DFT results

compound & symmetry & theory & remark & ΔE$_{f}$ [eV/atom] \\
\hline
Y$_{2}$OsAgC & P4/mmm & r²SCAN & - & -0.47 \\
Ba$_{2}$AgAu & P3m1 & WC & - & -0.16 \\
HfZr$_{5}$N$_{6}$ & P-6m2 & LDA & doubtful: it includes the strain energy of another functional's geometry & -2.35 \\
Ba$_{2}$Zn$_{3}$ & P-3m1 & GGA-PBEsol & - & -0.15 \\
WNi$_{2}$Ag & P4/mmm & r2SCAN-L & doubtful: it includes the strain energy of another functional's geometry & 0.13 \\
YRuZn & P-6m2 & RPA@r2SCAN & - & -0.27 \\
In$_{3}$TiRh$_{4}$ & P4/mmm & r²SCAN & - & -0.64 \\
YMnSi & P4/nmm & revTPSS & doubtful: it includes the strain energy of another functional's geometry & -0.65 \\
Cu3Ag & I4/mmm & r²SCAN & - & 0.10 \\
Pb$_{6}$Se$_{2}$S$_{3}$ & C2 & PET-OMat-S (machine-learned potential) & - & -0.41 \\
LaYSbSe & P2/m & HSE06 & - & -1.75 \\
AlBP$_{2}$ & Pmn2$_{1}$ & PET-OMat-S (machine-learned potential) & - & -0.29 \\
IrAgCu$_{2}$ & Pmm2 & r²SCAN & - & 0.27 \\
BaSrRh2Co2As4 & C222 & HSE06 & - & -0.67 \\
RuPt$_{2}$Ag & P4/mmm & LDA & doubtful: it includes the strain energy of another functional's geometry & 0.04 \\
Li$_{4}$ZrS$_{4}$ & I-42m & GGA-PBEsol & - & -1.34 \\
Ca$_{4}$Mg$_{2}$SbAsBi$_{2}$ & Cm & PET-MAD-S 1.6 (machine-learned potential) & - & -1.02 \\
YZrN2 & R-3m & GGA-PBEsol & - & -1.93 \\
ZnPt$_{2}$Si$_{2}$ & C2/m & LDA & doubtful: it includes the strain energy of another functional's geometry & -0.52 \\
CdInAsS & R3m & vdW-DF2 & - & -0.48 \\
Ca$_{3}$Ag & P-6m2 & LDA & - & -0.07 \\
Sc$_{4}$BiSb$_{3}$Te$_{4}$ & I4mm & PET-OMat-S (machine-learned potential) & - & -0.78 \\
Cs5HBrF3 & Cm & HSE06 & doubtful: it includes the strain energy of another functional's geometry & -2.02 \\
Na$_{4}$Au$_{2}$PSb & Amm2 & TPSS & - & -0.44 \\